Q: What does r2SCAN on HSE06 geometries give for interstitial Fe in monoclinic HfO2 (P21/c) (charge +3, spin 3/2, about Ci symmetry, nucleus: Hf with 7 O at 2.02 to 2.24 Å and 1 Fe at 2.59 Å, 2.59 Å from the atom with the most spin, mean of 2 alike) (remark: hardly checked against measurements for such a metal; the isotropic part lacks core polarization)?
A: The isotropic ¹⁷⁷Hf hyperfine coupling a is -2.38 MHz and the axial ¹⁷⁷Hf hyperfine coupling b (A∥ = a + 2b) is -0.23 MHz.